DFT results

amorphous InGaZnO4 (a-InGaZnO4), O atom (bonded to 2 In and 2 Ga; 2.79 Å from the defect) at an O vacancy (charge +2; the missing O was bonded to 1 In, 1 Ga and 1 Zn; nearest metals Ga at 2.3 Å, In at 2.5 Å, Zn at 2.7 Å, Ga at 2.7 Å and Ga at 3.2 Å) by DFT-r2SCAN (remark: such values missed their lab check; a learned potential made the glass) -> C_Q (e²qQ/h) of ¹⁷O -3.40 MHz, quadrupolar asymmetry parameter ηQ 0.69
gaseous AsFBr2⁺, doublet, cation of: dibromofluoroarsine by ωB97X-D3(BJ) -> zero-point energy EZP 0.121 eV
Ga-Zn-O in the amorphous phase (Ga:Zn at. ratio 1:1), O atom (of those within 4 Å) whose 1s level changes most at an O vacancy holding one H (charge -1; with two electrons trapped on metals) by HSE06 on r2SCAN geometries (remark: such values missed their lab check; a learned potential made the glass; most sites are probably less stable than at charge +1) -> average magnitude of C_Q = e²qQ/h for ¹⁷O across 6 sites 4.42 MHz, min abs(C_Q) of ¹⁷O over 6 sites 1.81 MHz, largest absolute ¹⁷O NQCC (C_Q) of 6 oxygen sites 5.42 MHz, 1σ spread in the magnitude of C_Q(¹⁷O) across 6 sites 1.34 MHz
gas-phase reaction La(Me-amd)3 → La(Me-amd)2 + Me-amd, Me-amd: N,N'-dimethylacetamidinato by a collision-limit estimate on ωB97M(2)//PBE0-D3(BJ) (remark: not checked against measurements) -> upper-limit estimate of log10(k∞ / s⁻¹) at T = 200 °C -30.9, upper-limit estimate of log10(k∞ / s⁻¹) at T = 300 °C -22.2, upper-limit estimate of log10(k∞ / s⁻¹) at T = 400 °C -16.1
Mo (110), bare, reaction Hf(NMe2)4 → C8H23HfN4* + H* (by C-H scission; Hf(NMe2)4 = tetrakis(dimethylamido)hafnium) at a full inhibitor layer of trimethoxy(propyl)silane (bound by Si(nPr)(OMe)3 → SiC5H13O2* + CH2O* + ½ H2; 2.0 per nm²), in-plane cell area 1.54 nm² by r2SCAN+rVV10 (remark: not checked against measurements; the inhibitors move aside, over an unknown barrier) -> transition-state energy relative to the separated reactants 0.32 eV, activation energy Ea referenced to the adsorbed state 1.10 eV, change in transition-state energy due to the inhibitor (inhibited − uninhibited, most favorable site on each) 3.56 eV, ΔE_rxn (separated reactants → adsorbed products) -0.82 eV
gaseous MnO2Cl⁻, quartet, anion of: chlorodioxomanganese by B2GP-PLYP-D3(BJ)//ωB97X-D3(BJ) (remark: a ground state's spin is unsure; spin-contaminated) -> doublet–quartet electronic energy gap (ED − EQ) -1.21 eV
gaseous pentaethoxoniobium (Nb(OEt)5), Nb atom (bonded to 5 O), single molecule in vacuum by PBEsol ΔSCF on r2SCAN+rVV10 geometries (remark: its lab check passed, but lacked some of these elements; its calibration, in a metal, may not carry over; less sure for a transition metal in a compound) -> Nb 3d5/2 binding energy (referenced to the vacuum level, calibrated to one measured line) 211.58 eV
gaseous Mo(cod)⁻, doublet, anion of: (1,5-cyclooctadiene)molybdenum by ωB97X-D3(BJ) (remark: a ground state's spin is unsure) -> zero-point energy EZP 4.873 eV
a-In–Ga–Zn–O with cation ratio In:Ga:Zn = 2:1:2, Zn atom (bonded to 4 O at 1.88 to 1.97 Å), quenched structure 2, no defects by LAK on r2SCAN geometries (remark: such values missed their lab check; a learned potential made the glass) -> ⁶⁷Zn quadrupolar coupling constant C_Q -16.0 MHz
calcium disilicide (R-3m, #166), calcium-on-silicon-site plus silicon monovacancy pair by RPBE + transition-state theory with r2SCAN vibrations (remark: the same calculation in r2SCAN missed its lab check on diffusion in compounds; a lower path may exist; may not be converged with the cell's size; an unusually large prefactor, for which the harmonic approximation is untested) -> log10 of the defect diffusion coefficient along the c axis in cm²/s at 300 °C -33.4
Ru (0001), bare, bis(cyclopentadienyl)ruthenium adsorbed on a full inhibitor layer of butanal (bound by butanal → C4H7O* + ½ H2; 3.8 per nm²), less one molecule per cell,, A = 1.57 nm², P = 10 Pa by transition-state theory on rev-vdW-DF2//r2SCAN+rVV10 (remark: not checked against measurements; with estimated vibrations) -> base-10 logarithm of the equilibrium fractional coverage of the intact adsorbate at 250 °C, without reactions -5.7
an isolated pair of neutral Pd and Hg atoms, lowest electronic state found, relative to the separate atoms by scalar-relativistic PBE0 (remark: not checked against measurements) -> interaction energy at a separation of 0.9 Å 467.5 eV, interaction energy at a separation of 1 Å 297.1 eV, interaction energy at a separation of 1.1 Å 192.4 eV, interaction energy at a separation of 1.2 Å 126.2 eV, interaction energy at a separation of 1.3 Å 82.86 eV, interaction energy at a separation of 1.4 Å 54.26 eV
tetragonal (P42/nmc) Hf0.5Zr0.5O2 with Al on 12.5% of the cation sites, Si on 6.25% of the cation sites and compensating vacancies on 3.12% of the O sites, stress-free, one quasi-random Hf13Zr13Al4Si2O62 cell by r2SCAN+rVV10 (remark: not checked against measurements; the tetragonal cell is distorted, and is tetragonal only on average) -> average high-frequency dielectric constant ε∞ 4.51
OH/NH-terminated β-Si3N4(0001) (6.0 OH/nm², 6.0 NH/nm²), etch step (*N)2(*NH)Si(OH) + HF(g) → (*N)(*NH)SiF(OH) + *NH (HF breaking the Si-N back bond (to *N), with a neighbouring group of the surface as the proton's relay), A_cell = 1.50 nm² by r2SCAN+rVV10 (remark: the surface is metastable, as it has a lower form) -> ZPE correction to Ea (adsorbed state → TS) 0.01 eV, ZPE correction to ETS (referenced to the separated reactants) 0.09 eV, ΔZPE_ads (before reaction) 0.08 eV, zero-point vibrational energy (ZPVE) contribution to the reaction energy from isolated reactants to product 0.11 eV
Cu (111), bare, reaction [C4H9S]* + Si2Cl6 → Cl* + [C4H9S]Si(SiCl3)Cl2 at a full inhibitor layer of butanethiol (bound by BuSH → C4H9S* + ½ H2; 6.1 per nm²), less one molecule per cell,, in-plane cell area 1.48 nm² by optB88-vdW//r2SCAN+rVV10 (remark: not checked against measurements) -> transition-state energy relative to the separated reactants 1.35 eV, activation energy Ea referenced to the adsorbed state 2.16 eV, ΔE_rxn (separated reactants → adsorbed products) -0.25 eV, reaction energy to the fully separated products, referenced to the separated reactants 0.55 eV
aqueous ligand substitution [Ga(H2O)6]³⁺ + C2H7NO → [Ga(C2H7NO)(H2O)4]³⁺ + 2 H2O, ligand, in any protonation state: ethanolamine by r2SCAN-D4/SMD//B3LYP-D4 with no outer waters (remark: the same calculation in ωB97M-V/SMD missed its lab check; the method's mean absolute error on like measurements is 8.8 log units) -> log10 K_assoc at T = 25 °C 9.4
5-coordinated surface site of ScF3 (100), reaction Sc* + F* + Hacac(g) → Sc(acac)* + HF(g) at a top Sc atom (originally bonded to 5 F), 1.62 nm² slab cell by HSE06-D3(BJ)//r2SCAN+rVV10 (remark: not checked against measurements) -> reaction energy of the ligand's uptake -0.93 eV
the gas-phase reaction WCl5(OMe) → WCl5 + OMe by a collision-limit estimate on ωB97M-V//PBE0-D3(BJ) (remark: not checked against measurements; unsure, as CCSD(T) disagrees; spin-orbit coupling is treated only roughly) -> upper-limit estimate of log10(k∞ / s⁻¹) at T = 200 °C -8.1, upper-limit estimate of log10(k∞ / s⁻¹) at T = 300 °C -3.4, upper-limit estimate of log10(k∞ / s⁻¹) at T = 400 °C -0.2
HgCa2 (Pnma, #62), relaxed using the r2SCAN functional, b the shortest axis and c the longest by LAK + Boltzmann transport with a constant mean free path (remark: the same calculation in r2SCAN missed its lab check; so anisotropic that a polycrystal's value can lie far from the mean) -> ordinary RH (B ∥ a, B → 0, 295 K) -7.07 ×10⁻¹⁰ m³/C, ordinary Hall coefficient R0 at 295 K in a weak field parallel to b (negative for electron-like carriers) -8.57 ×10⁻¹⁰ m³/C, initial slope dρ_H/dB of the ordinary Hall resistivity at 295 K for B ∥ c (negative if electron-like) -6.54 ×10⁻¹⁰ m³/C, direction-averaged ordinary low-field Hall coefficient RH at 295 K (negative for electrons) -7.39 ×10⁻¹⁰ m³/C
disilicon dinitride oxide (Cmc21, #36), interstitial hydrogen atom paired with an oxygen monovacancy (H_i–V_O), charge -1, C1 symmetry, local vibrational mode: the 2nd highest of 2, in a phonon gap by DFT-r2SCAN (remark: its lab check passed, but had no case like this) -> isotopic frequency shift Δν in the harmonic approximation (nitrogen-15 replacing one nearby nitrogen-14) -8.9 cm^-1
conversion of SiF4 and H2O2 to HF and SiF3(OOH) in an aqueous medium, 1 M undissociated species in pure water, implicit solvent only by DLPNO-CCSD(T)/CBS//B3LYP-D4 plus ωB97M-V/SMD solvation (remark: checked against only a few measurements; the continuum hydrates HF too weakly) -> G(products) − G(reactants) at 25 °C 54.2 kJ/mol
gas-phase dissociative electron attachment e⁻ + MoCpH2 → MoCpH + H⁻ by r2SCAN-D4//ωB97X-D3(BJ) (remark: not checked against measurements; a ground state's spin is unsure) -> thermochemical reaction threshold ΔE(0 K) 2.15 eV
Lu-substituted wurtzite AlN (16.7% cation-site substitution), (0001) film, equibiaxial strain -2%, one SQS realization, cell contents Al40Lu8N48 by r2SCAN+rVV10 (remark: not checked against measurements) -> longitudinal wave velocity along the c axis at constant electric displacement 8.50 km/s
SiCl4 adsorbed on clean tetragonal W2N(001) (β-Mo2N type), molecular adsorption, coverage 0.68 nm⁻² by r2SCAN+rVV10 (remark: this method missed its lab check; the surface is metastable, as it has a lower form; at best metastable, as a reacted form is lower in r2SCAN+rVV10; a bond of the surface opens) -> binding energy to the surface (negative if bound) -2.43 eV
Al0.67Sc0.33N in the sodium chloride structure with Ca occupying 2.08% of the cation positions and O occupying 2.08% of the anion positions, stress-free, Al31Sc16CaN47O SQS supercell, one configuration by r2SCAN+rVV10 (remark: this method missed its lab check) -> energy difference from the wurtzite phase, E − E_wurtzite 112.9 meV per formula unit
non-crystalline Al2SiO5, reaction Al-O + H2O → Al-OH + H-O of one molecule with one Al-O bond, at one Al–O–Al bridge of 126° chosen for a low-energy transition state and product, scissile bond 1.7 Å, 4 O around the attacked Al, 2 Al around the leaving O by PBE0-D3(BJ) on r2SCAN+rVV10 geometries (remark: the same calculation in r2SCAN+rVV10 missed its lab check on reaction energies; a learned potential made the glass; other bonds change too; the search is unsure in glasses with a metal; the attacked bond doesn't fully break) -> reaction energy relative to the gas-phase molecule and the pristine glass (negative = exothermic) -1.74 eV
amorphous SiO2 with an OH coverage of 4.1 nm⁻², etch step (*O)SiF3 + HCl(g) → *OH + SiClF3(g) (HCl breaking the last Si-O back bond; once the site has reacted with 2 HF), reactant-state bonds at one Si centre: r(Si–F) = 1.57/1.57/1.57 Å, r(Si–O) = 1.59 Å, cell area = 1.45 nm² by rev-vdW-DF2//r2SCAN+rVV10 (remark: not checked against measurements; one patch of a glass that a learned potential made; one site of one small amorphous model; the surface is metastable, as it has a lower form) -> adsorption energy before reaction (negative if bound) -0.57 eV, energy of the separated products relative to the separated reactants 0.62 eV, reaction energy from the separated reactants to the separated products, at the best site found 0.40 eV, ΔE from separated reactants to adsorbed products, prior to desorption 0.32 eV
zinc telluride, interstitial oxygen atom (O_i) by DFT-HSE06 (remark: a lower state may be missing; spin-orbit coupling matters here, and is left out; this method missed its lab check) -> charge-state transition level (0/2−) referenced to the VBM 1.29 eV, charge-state transition level (0/2−) under the CBM 1.03 eV
gas-phase reaction [Zn(OtBu)2]2 → 2 Zn(OtBu)2 by PBE0-D3(BJ) (remark: not checked against measurements) -> 298 K dissociation enthalpy 171.2 kJ/mol, reaction entropy at 298 K and 1 bar 215 J/(mol K)
PtAl (P213), 0.2 at.% excess Pt by RPBE + transition-state theory with r2SCAN vibrations (remark: the same calculation in r2SCAN missed its lab check on diffusion in compounds; a lower path may exist) -> activation energy for net-transport (not tracer) diffusion of Pt at 300 °C 1.65 eV, log₁₀(D / cm² s⁻¹) for net Pt transport at 100 °C (non-tracer) -26.9, log₁₀(D / cm² s⁻¹) for net Pt transport at 300 °C (non-tracer) -19.2, log₁₀(D / cm² s⁻¹) for net Pt transport at 400 °C (non-tracer) -17.0
baddeleyite-type hafnium(IV) oxide, indium on the hafnium site (In_Hf), [defect] = 1×10²⁰ cm⁻³, q = -1, ignoring scattering from mobile carriers by r2SCAN + T-matrix and Boltzmann transport (remark: this method missed its lab check on dopants that give free carriers; the defect's scattering is probably a little low; the host's anharmonic force constants fit less well than usual) -> average rate of phonon scattering by defects at 1.5 THz from bond-stiffness changes alone 1.0 ns⁻¹, average rate of phonon scattering by defects at 2 THz from bond-stiffness changes alone 3.5 ns⁻¹, average rate of phonon scattering by defects at 3 THz from bond-stiffness changes alone 18 ns⁻¹, average rate of phonon scattering by defects at 4 THz from bond-stiffness changes alone 20 ns⁻¹, average rate of phonon scattering by defects at 6 THz from bond-stiffness changes alone 31 ns⁻¹, average rate of phonon scattering by defects at 8 THz from bond-stiffness changes alone 45 ns⁻¹
a-In–Ga–Zn–O with cation ratio In:Ga:Zn = 1:1:2, Zn atom (bonded to 4 O at 1.96 to 2.03 Å), quenched structure 5, no defects by LAK on r2SCAN geometries (remark: such values missed their lab check; a learned potential made the glass) -> ⁶⁷Zn quadrupolar coupling constant C_Q 18.6 MHz